compound & case & method & remark & E$_B$(Ta 4f7/2) (E$_F$ = 0, calibrated to one experimental line) [eV] \\
\hline
clean, distorted cubic TaN(100) surface & surface Ta atom (bonded to 5 N, and to S of the adsorbate; 0.7 Å below the adsorbate-free surface's top heavy atom) beside intact adsorbed H2S, surface coverage 0.65 nm⁻² & PBEsol ΔSCF on r²SCAN+rVV10 geometries & its lab check passed, but had no case like this; the thin slab distorts; the surface is metastable, as it has a lower form; the slab is probably too thin, so it may be 0.4 eV off; its calibration, in a metal, may not carry over; at best metastable, as a reacted form is lower & 23.73 \\